First-principles data

According to r2SCAN+rVV10, the etch step *Ga + *NH + HF(g) + HF(g) → *Ga-F + *NH-H + HF(g) (HF splitting its H-F bond over Ga and NH, with a second HF as the proton's relay) on GaN(10-10), with one NH2 on each top Ga and one H on each top N (0.99 nm² cell) (remark: other bonds change too; the saddle covers only a later part of the step; the saddle may be that of another motion) has a Ga-F distance at the transition state (a bond that the reaction forms) of 3.99 Å, a F-H distance at the transition state (a bond that the reaction forms) of 1.41 Å, a N-H distance at the transition state (a bond that the reaction forms) of 1.03 Å, a F-H bond length at the saddle point, shorter of two broken bonds of 0.98 Å and a transition-state F-H bond length, longer of the two bonds broken of 1.79 Å.